ωB97X-D3(BJ) run on gas-phase reaction CoCp(CO) + Si(OH)2(OSiH3)2 → CoH(OSi(OH)(OSiH3)2)Cp(CO), second reactant: a molecular model of a geminal silanol; surface modeled: silica finished: r(H···O) in the product (cleaved bond) = 2.36 Å, Mayer's bond order for the ruptured hydrogen-oxygen bond in the reaction product = 0.00, length of the new cobalt–hydrogen bond in the reaction product = 1.44 Å, Mayer bond order of the new Co-H bond in the product = 0.82, length of the new cobalt–oxygen bond in the reaction product = 1.88 Å, Mayer bond order of the new Co-O bond in the product = 0.72
transition-state theory on rev-vdW-DF2//r2SCAN+rVV10 run on bare (0001) face of ruthenium, reaction Ru(tmm)(CO)3 → Ru(tmm)(CO)2* + CO* (Ru(tmm)(CO)3 = tricarbonyl(trimethylenemethane)ruthenium) at a full inhibitor layer of trimethoxy(propyl)silane (bound by Si(nPr)(OMe)3 → SiC6H15O3* + ½ H2; 1.9 per nm²), 1.57 nm² supercell, gas pressure 10 Pa (remark: not checked against measurements; from a constrained structure, not a true saddle; the inhibitors move aside, over an unknown barrier; the top may be a constrained point on the way into the layer; with estimated vibrations) finished: common logarithm of the forward reaction rate coefficient (per second, from the adsorbed state) at 250 °C = -0.1
ωB97M-V/SMD//B3LYP-D4 with no outer waters run on [TiO(OH)4]²⁻(aq) + H4SiO4(aq) ⇌ [Ti(H3SiO4)(OH)5]²⁻(aq), ligand, in any protonation state: silicate (remark: not checked against measurements, and ωB97M-V/SMD's mean absolute error on binding constants is 8.1 log units) finished: common logarithm of the reaction equilibrium constant at 25 °C = 3.5, ΔrG° at 25 °C = -20.1 kJ/mol
r2SCAN + a Boltzmann size-effect model run on beta-tungsten monoboride (Cmcm), (111) single crystal, transport along [10-1], fully diffuse surface scattering (p = 0) (remark: not checked against measurements; its bulk resistivity comes from a calculation that missed its lab check) finished: resistivity at 295 K for a film thickness of 5 nm = 20.0 micro-ohm cm, resistivity at 295 K for a film thickness of 10 nm = 16.8 micro-ohm cm, resistivity at 295 K for a film thickness of 20 nm = 15.2 micro-ohm cm